First-principles data

[PBEsol on r2SCAN geometries] Ru2Al3 (space group I4/mmm), dissolved Si, rich limits set by the pure elements or spontaneous vacancies, ignoring other compounds (remark: the same calculation in r2SCAN missed its lab check; may not be converged with the cell's size; this route is in doubt): Ru-rich equilibrium activation enthalpy of diffusion via V_Ru, with its most stable site as the zero of energy = 7.82 eV, Q (V_Ru mechanism, equilibrium, Al-rich, from the most stable site) = 3.34 eV
[r2SCAN meta-GGA] RuSi (space group Pm-3m), dissolved Co, rich limits set by the pure elements or spontaneous vacancies, ignoring other compounds (remark: this method missed its lab check; a structure wasn't relaxed in its final electronic state; this route is in doubt): Ru-rich equilibrium activation enthalpy of diffusion via V_Ru, with its most stable site as the zero of energy = 4.65 eV, Q (V_Ru mechanism, equilibrium, Si-rich, from the most stable site) = 4.38 eV
[optB86b-vdW on r2SCAN geometries] RuAl (space group Pm-3m), dissolved Ca, rich limits set by the pure elements or spontaneous vacancies, ignoring other compounds (remark: the same calculation in r2SCAN missed its lab check; this route is in doubt): Ru-rich equilibrium activation enthalpy of diffusion via V_Ru, with its most stable site as the zero of energy = 3.67 eV, Q (V_Al mechanism, equilibrium, Ru-rich, from the most stable site) = 5.26 eV, Q (V_Ru mechanism, equilibrium, Al-rich, from the most stable site) = 2.27 eV, Al-rich equilibrium activation enthalpy of diffusion via V_Al, with its most stable site as the zero of energy = 8.88 eV